* amorphous InGaZnO4 with a low mass density of 5.24 g cm⁻³, O atom (bonded to 1 In, 2 Ga and 1 Zn; 3.30 Å from the defect) at an O vacancy (charge +2; the missing O was bonded to 2 In and 2 Zn; nearest metals In at 2.4 Å, Zn at 2.4 Å, Zn at 2.5 Å, In at 2.7 Å and Ga at 3.4 Å): DFT-r2SCAN (remark: not checked against measurements; a learned potential made the glass; without the cell's charged background, about 0.2 eV higher per unit of positive charge; with the core hole its sign may differ) O 1s binding energy shift in the initial-state approximation, relative to the O mean in the pristine film 0.71 eV, defect-induced initial-state shift in the O 1s binding energy of the same atom 0.16 eV